* HfZrO4 (Pc), Si at the Hf position paired with Si at the Hf position (Si(Hf)–Si(Hf)), polar orthorhombic phase, Hf and Zr in alternate (001) planes, charge +1, spin 1/2, about C1 symmetry, nucleus: Zr with 7 O at 2.05 to 2.66 Å, 2.66 Å from the atom with the most spin: PBEsol on HSE06 geometries (remark: a lower, rearranged state exists; the isotropic part is numerically unsure by about 3 MHz; the isotropic part lacks core polarization) ⁹¹Zr Fermi contact term A_iso 2.17 MHz
* monoclinic ZrO2 (P21/c), Ca at the Zr position paired with Ta at the Zr position (Ca(Zr)–Ta(Zr)), charge 0, spin 1/2, about C1 symmetry, nucleus: Zr with 7 O at 2.04 to 2.27 Å, 2.13 Å from the atom with the most spin: PBEsol on HSE06 geometries (remark: this charge is never the stable one; the isotropic part is numerically unsure by about 3 MHz; the isotropic part lacks core polarization) ⁹¹Zr Fermi contact term A_iso 8.58 MHz